Computed values

[Boltzmann equation in r2SCAN+rVV10] tetragonal GeS₂ [I4̄2d], temperature: 300: average κ_lat (r2SCAN+vdW, 300 K) = 7.1 W/(m K), smallest principal value of the lattice thermal conductivity tensor at 300 K from the Boltzmann transport equation with r²SCAN = 6.01 W/(m K), highest-to-lowest directional ratio of lattice thermal conductivity κ_l at 300 K obtained by solving the BTE with r2SCAN force constants = 1.56, mean relative spectral width of the phonon modes at 300 K from Boltzmann transport theory at the r²SCAN level = 0.60 %, relative coherence contribution to the lattice thermal conductivity at 300 K (BTE, r2SCAN) = 1.00 %
[r2SCANh] tetragonal CaGeN₂ [I4̄2d]: volume = 13.1 Å3/atom
[the Bethe-Salpeter equation (on r2SCAN's bands)] alpha-Mg₂C₃: S_1 exciton binding energy (BSE) = 0.638 eV, ΔE_ST = 220.8 meV, oscillator strength of the first bright exciton along its strongest polarization direction = 13.4 per nm³, total oscillator strength density of the lowest-lying bright exciton = 4.48 per nm³, energy difference ΔE between the first non-dark singlet state and the lowest singlet state = 11 meV, first bright exciton energy above S_1 = 280 meV
[r2SCAN+rVV10] orthorhombic ThAsTe₂ [Cmcm]: calculated band gap E_g = 0.00 eV
[r2SCAN+rVV10] cubic FeTe₂(111) [Pa3̄]: specific surface energy = 0.65 J m-2
[HSE06 hybrid DFT] monoclinic AlCuGeSiAs₄ [Pc]: Δn at 193 nm (HSE06 bands) = 0.184, real part of the complex refractive index at 193 nm from HSE06 bands = 1.87
[r2SCAN+rVV10] BaCu2O4 [Cmmm]: calculated density = 5.09 g/cm³, formation energy with respect to competing phases = -59 meV per atom, atomisation energy per atom = 4.60 eV atom⁻¹
[r2SCAN meta-GGA] trigonal Al₇BN₈ [P3m1]: volume = 9.8 Å3/atom
[r2SCAN, for the best-conducting or the mean polarisation] orthorhombic ScCuCsTe₃ [Cmcm] (remark: above a zero of ε1 at 1.45 eV that is too damped to count): E_pl of the lowest plasmon mode (best-conducting or average polarization) = 11.27 eV
[r2SCAN meta-GGA] monoclinic Mg₃LaSb₅Se₆S₆ [Cm]: bulk modulus B = 24 GPa
[r2SCAN meta-GGA] tetragonal Al₄Ga₄Cu₃Ni [I4̄2m]: calculated density = 5.72 g/cm³, formation energy with respect to competing phases = 23 meV per atom, atomisation energy per atom = 3.74 eV atom⁻¹, DOS at E_F = 0.28 per eV per atom
[HSE06 hybrid DFT] tetragonal CdAg₂GeTe₄ [I4̄2m]: calculated band gap E_g = 0.52 eV